When WMoVC3 (space group P-6) is calculated with PET-OMat-S (machine-learned potential), the bulk modulus is 342 GPa.

When ScInPbBr6 (space group P312) is calculated with DFT-PBEsol, the hole mass (harmonic mean over directions) is 1.457 m_e, the shear modulus (Hill average) is 4.88 GPa, the Young's modulus (Hill average) is 13.31 GPa, the elastic constant C11 is 30.15 GPa and the elastic constant C12 is 21.53 GPa.

When RaAlO6I (space group P312) is calculated with DFT-r2SCAN (remark: without LO-TO splitting), the highest zone-center phonon is 720 cm-1.

We ran SevenNet-0 (machine-learned potential) on HfCu3 (space group Pm-3m) and found that its volume is 15 Å³/atom.

When Ta2WB6 (space group R-3m, rhombohedral) is calculated with PET-OMat-S (machine-learned potential), the lowest optical phonon at the zone centre (negative if imaginary) is 99.80 cm⁻¹.

We ran DFT-r2SCAN on ordered AlP0.8Sb0.2 (space group Cm, monoclinic) and found that its hole mass (harmonic mean over directions) is 0.352 m_e.

When BaBeSbH (space group P3m1, trigonal) is calculated with DFT-PBEsol, the formation energy is -0.7 eV/atom.

When cobalt monoboride (space group Pnma, orthorhombic) is calculated with DFT-PBEsol, the lowest optical phonon at the zone centre (negative if imaginary) is 207.1 cm⁻¹.